{"formula": "BaPbSSe", "sg": "R3m, rhombohedral", "case": "(112̄0) surface plane, 4.5 Å slab", "xc": "PBE", "calculated E_gap [eV]": 2.40}
{"formula": "O₄SnTi", "sg": "I4̄m2, tetragonal", "case": "(1 0 0) surface plane, 7.8 Å slab", "xc": "PBE", "surface formation energy [J/m2]": 0.60}
{"formula": "AlNi", "case": "(110) slab, thickness ≈ 8 Å, Fe substituted for the outermost Al", "xc": "vdW-DF", "work function φ [eV]": 4.31}
{"formula": "Cs₂O₈RbTa", "sg": "I4̄2m, tetragonal", "xc": "LDA", "volume per atom [Å^3/atom]": 16.6}
{"formula": "NiPt", "sg": "R-3m", "case": "(11-20) surface, 5.4 Å film", "xc": "PBEsol", "total magnetic moment per atom [Bohr magnetons per atom]": 0.58}
{"formula": "beta-BeO", "case": "(1 1 0) surface plane, 8.2 Å slab", "xc": "WC", "remark": "doubtful: the cell's symmetry or starting geometry may have kept it from a lower structure", "ionization potential (IP) [eV]": 5.17}
{"formula": "ordered Sn₀.₅Ge₀.₅", "sg": "P6₃mc, hexagonal", "case": "Sb_Ge defect, 1-in-18 replacement", "xc": "LDA", "remark": "doubtful", "DOS near E_F (about ±0.4 eV) [states/eV per atom]": 0.140}
{"formula": "PdSi", "sg": "P4/nmm", "case": "(101) surface, 11.3 Å film", "xc": "PBE", "average nearest-neighbor distance [Å]": 2.453, "film thickness t from the outermost nuclear positions [Å]": 10.30, "shortest interatomic distance d_min [Å]": 2.417}
{"formula": "Hf₅Zr", "sg": "P6̄m2, hexagonal", "xc": "PBEsol", "lattice parameter along the a axis [Å]": 3.162, "unit-cell parameter c [Å]": 15.07}
{"formula": "WMo", "sg": "Pmmm", "case": "(001) surface, 4.4 Å film", "xc": "PBE", "remark": "doubtful: it includes the strain energy of another functional's geometry", "surface formation energy [J/m2]": 3.06}
{"formula": "HfNiGeSi", "sg": "Pmn21", "xc": "AM05", "DOS near E_F (about ±0.2 eV) [states/eV per atom]": 0.327}
{"formula": "O₄TiW", "sg": "Cmmm, orthorhombic", "case": "(0 1 0) surface plane, 6.9 Å slab", "xc": "PBEsol", "average nearest-neighbor distance [Å]": 1.923, "film thickness t from the outermost nuclear positions [Å]": 6.546, "shortest interatomic distance d_min [Å]": 1.850}
{"formula": "ZrSnS4", "case": "(110) film, about 8 Å thick ({100} on the underlying cubic axes)", "xc": "r2SCAN", "CBM depth below vacuum [eV]": 5.23}
{"formula": "GeIrNb", "sg": "Pnma, orthorhombic", "case": "(0 0 1) surface plane, 11.2 Å slab", "xc": "PBE", "work function φ [eV]": 4.44}
{"formula": "ordered Sn₀.₅Ge₀.₅Si₂N₄", "sg": "Pm, monoclinic", "case": "neutral Ge_Si defect (site 3 of 4), 28 atoms/cell", "xc": "PBEsol", "calculated widest DOS gap near the Fermi level E_F [eV]": 2.655, "calculated energy gap between occupied and unoccupied states [eV]": 2.655}
{"formula": "HfPtSe₄", "sg": "P3̄m1, trigonal", "case": "neutral Hf_Pt defect, 24 atoms/cell", "xc": "rev-vdW-DF2", "avg. 1NN radial relaxation around the defect (+ outward, − inward) [Å]": 0.148, "maximum host-atom displacement [Å]": 0.280}